Simulation summary

We ran r2SCAN meta-GGA on an O atom (bonded to 1 Ga and 3 Zn; 2.97 Å from the defect) at an O vacancy holding two H (charge +2; as one H on metal and a hydroxyl; the missing O was bonded to 2 Ga and 1 Zn; nearest metals Ga at 1.8 Å, Zn at 2.2 Å, Ga at 2.9 Å, Zn at 3.1 Å and Ga at 3.2 Å) in gallium zinc oxide (amorphous, 1 Ga per 1 Zn) (remark: such values missed their lab check; a learned potential made the glass; the sign means little, as η is near 1) and found that its ¹⁷O quadrupole coupling constant (C_Q) is 2.76 MHz and its asymmetry parameter η of the electric field gradient tensor is 0.93.

When an O atom (bonded to 3 In and 1 Ga; 3.69 Å from the defect) at interstitial H (charge -1; as H on metal; nearest metals Ga at 1.6 Å, In at 2.0 Å, In at 3.3 Å, Ga at 3.4 Å and Ga at 3.5 Å) in amorphous In-Ga oxide (In:Ga = 1:5) is calculated with LAK on r2SCAN geometries (remark: such values missed their lab check; a learned potential made the glass; usually not the lowest form at this charge), the ¹⁷O quadrupole coupling constant (C_Q) is 2.74 MHz.

When an O atom (bonded to 2 In and 2 Ga; 2.58 Å from the defect) at an O vacancy holding one H (charge -1; as H on metal; the missing O was bonded to 4 In; nearest metals In at 2.1 Å, In at 2.2 Å, In at 2.3 Å, In at 2.4 Å and Ga at 2.7 Å) in indium gallium oxide (amorphous, 2 In per 1 Ga) is calculated with r2SCAN meta-GGA (remark: such values missed their lab check; a learned potential made the glass; it may ionize in a larger cell; metals trap two of the electrons, and in HSE06 such forms are almost never as stable as charge +1), the ¹⁷O quadrupole coupling constant (C_Q) is 3.41 MHz and the asymmetry parameter η of the electric field gradient tensor is 0.56.

We ran HSE06 on r2SCAN geometries on an O atom (bonded to 3 Ga; 2.73 Å from the defect) at an O vacancy (charge 0; the missing O was bonded to 3 Ga; nearest metals Ga at 1.6 Å, Ga at 1.7 Å, Ga at 1.8 Å, Ga at 3.2 Å and Ga at 3.4 Å) in Ga2O3 in the amorphous phase (remark: such values missed their lab check; a learned potential made the glass) and found that its ¹⁷O quadrupole coupling constant (C_Q) is 5.69 MHz.

When an O atom (bonded to 2 Ga and 1 Zn at 1.83 to 2.01 Å) (the higher in coupling of 2 such) in amorphous Ga-Zn oxide (Ga:Zn = 2:1) (defect-free, quenched sample 8) is calculated with r2SCAN meta-GGA (remark: such values missed their lab check; a learned potential made the glass), the ¹⁷O quadrupole coupling constant (C_Q) is 5.95 MHz and the asymmetry parameter η of the electric field gradient tensor is 0.26.

When an O atom (bonded to 1 Ga and 2 Zn; 3.73 Å from the defect) at an O vacancy with one H 2.0 Å away (charge -1; as H on metal; the missing O was bonded to 3 Ga; the metals nearest to the vacant site are Ga at 1.2 Å, Ga at 1.5 Å, Ga at 2.9 Å, Ga at 3.3 Å and Ga at 3.5 Å) in amorphous Ga-Zn oxide (Ga:Zn = 5:1) is calculated with HSE06 on r2SCAN geometries (remark: such values missed their lab check; a learned potential made the glass; metals trap two of the electrons; includes a lasting rearrangement of the glass), the ¹⁷O quadrupole coupling constant (C_Q) is 4.31 MHz.

When an O atom (bonded to 3 In and 1 Zn; 3.00 Å from the defect) (the higher in coupling of 2 such) at an O vacancy (charge +2; the missing O was bonded to 1 In and 2 Zn; nearest metals In at 2.2 Å, Zn at 2.3 Å, Zn at 2.5 Å, In at 3.2 Å and In at 3.7 Å) in indium zinc oxide (amorphous, 5 In per 1 Zn) is calculated with HSE06 on r2SCAN geometries (remark: such values missed their lab check; a learned potential made the glass), the ¹⁷O quadrupole coupling constant (C_Q) is 2.04 MHz.

We ran LAK on r2SCAN geometries on an O atom (bonded to 2 In, 1 Ga and 1 Zn; 3.05 Å from the defect) at an O vacancy (charge +2; the missing O was bonded to 4 In; nearest metals In at 2.0 Å, In at 2.6 Å, In at 2.6 Å, In at 2.7 Å and In at 3.6 Å) in amorphous In-Ga-Zn oxide (In:Ga:Zn = 4:1:1) (remark: such values missed their lab check; a learned potential made the glass; includes a lasting rearrangement of the glass) and found that its ¹⁷O quadrupole coupling constant (C_Q) is 2.81 MHz.

When an O atom (bonded to 1 In and 2 Ga; 3.37 Å from the defect) at interstitial H (charge -1; as H on metal; nearest metals Ga at 1.9 Å, In at 1.9 Å, Ga at 3.0 Å, Ga at 3.2 Å and Ga at 3.3 Å) in amorphous In-Ga-Zn-O (In:Ga:Zn = 2:3:1) is calculated with HSE06 on r2SCAN geometries (remark: such values missed their lab check; a learned potential made the glass; usually not the lowest form at this charge), the ¹⁷O quadrupole coupling constant (C_Q) is 5.68 MHz.

We ran HSE06 on r2SCAN geometries on an O atom (bonded to 2 Ga and 1 Zn; 2.68 Å from the defect) at an O vacancy (charge 0; the missing O was bonded to 1 In and 2 Ga; nearest metals Ga at 1.6 Å, Ga at 1.6 Å, In at 2.9 Å, Ga at 3.1 Å and Zn at 3.1 Å) in amorphous In-Ga-Zn-O (In:Ga:Zn = 1:2:1) (remark: such values missed their lab check; a learned potential made the glass) and found that its ¹⁷O quadrupole coupling constant (C_Q) is 3.84 MHz.

We ran LAK on r2SCAN geometries on an O atom (bonded to 2 In and 1 Zn; to 2 In and 2 Zn without the defect; 1.61 Å from the defect) at interstitial H (charge +1; as a hydroxyl; nearest metals Zn at 2.3 Å, In at 2.7 Å, Zn at 2.8 Å, In at 2.9 Å and Zn at 3.0 Å) in indium zinc oxide (amorphous, 1 In per 2 Zn) (remark: such values missed their lab check; a learned potential made the glass; includes a lasting rearrangement of the glass) and found that its ¹⁷O quadrupole coupling constant (C_Q) is 3.21 MHz.

We ran r2SCAN meta-GGA on an O atom (bonded to 1 In, 1 Ga and 2 Zn; 3.43 Å from the defect) at interstitial H (charge +1; as a hydroxyl; nearest metals Ga at 2.4 Å, Zn at 2.4 Å, Zn at 2.7 Å, In at 3.0 Å and In at 3.2 Å) in amorphous In-Ga-Zn oxide (In:Ga:Zn = 3:1:1) (remark: such values missed their lab check; a learned potential made the glass) and found that its ¹⁷O quadrupole coupling constant (C_Q) is -1.83 MHz and its asymmetry parameter η of the electric field gradient tensor is 0.41.

When an O atom (of a hydroxyl; neighbours Zn at 1.91 Å (which has 4 O), Zn at 1.94 Å (4 O), Zn at 2.13 Å (5 O); H at 0.994 Å; 0.99 Å from the defect) at interstitial H (charge -1; as a hydroxyl; nearest metals Zn at 2.0 Å, Zn at 2.3 Å, Zn at 2.5 Å, Zn at 2.5 Å and Zn at 2.8 Å) in indium zinc oxide (amorphous, 1 In per 5 Zn) is calculated with r2SCAN meta-GGA (remark: such values missed their lab check; a learned potential made the glass; it may ionize in a larger cell; metals trap two of the electrons, and in HSE06 such forms are almost never as stable as charge +1; the sign means little, as η is near 1), the ¹⁷O quadrupole coupling constant (C_Q) is -4.68 MHz and the asymmetry parameter η of the electric field gradient tensor is 0.88.

When an O atom (bonded to 2 In and 2 Zn; 3.08 Å from the defect) at an O vacancy holding one H (charge +1; as H on metal; the missing O was bonded to 2 In and 2 Zn; nearest metals In at 1.8 Å, In at 2.1 Å, Zn at 2.4 Å, Zn at 2.7 Å and Zn at 2.9 Å) in amorphous In-Ga-Zn-O (In:Ga:Zn = 5:1:6) is calculated with LAK on r2SCAN geometries (remark: such values missed their lab check; a learned potential made the glass; includes a lasting rearrangement of the glass), the ¹⁷O quadrupole coupling constant (C_Q) is -2.33 MHz.

When an O atom (bonded to 3 In; 1.97 Å from the defect) at interstitial H (charge +1; as a hydroxyl; nearest metals In at 2.4 Å, In at 2.6 Å, In at 2.6 Å, In at 2.8 Å and In at 2.9 Å) in indium gallium oxide (amorphous, 3 In per 1 Ga) is calculated with HSE06 on r2SCAN geometries (remark: such values missed their lab check; a learned potential made the glass), the ¹⁷O quadrupole coupling constant (C_Q) is 5.59 MHz.

When an O atom (bonded to 3 In and 1 Zn; 2.95 Å from the defect) at an O vacancy (charge +2; the missing O was bonded to 4 In; nearest metals In at 2.3 Å, In at 2.4 Å, In at 2.5 Å, In at 2.6 Å and Ga at 3.5 Å) in amorphous In-Ga-Zn-O (In:Ga:Zn = 3:1:2) is calculated with r2SCAN meta-GGA (remark: such values missed their lab check; a learned potential made the glass), the ¹⁷O quadrupole coupling constant (C_Q) is 2.77 MHz and the asymmetry parameter η of the electric field gradient tensor is 0.69.